{"compound": "LiPN2", "space_group": "Pna21", "method": "derived from r2SCAN and from AFQMC on cohesion (with the RPA's size correction)", "cohesive energy per unit volume (AFQMC) [eV/Å³]": 0.501}
{"compound": "TaSnCu2Te5", "space_group": "P1", "method": "r2SCAN+rVV10", "formation enthalpy [eV per atom]": -0.22}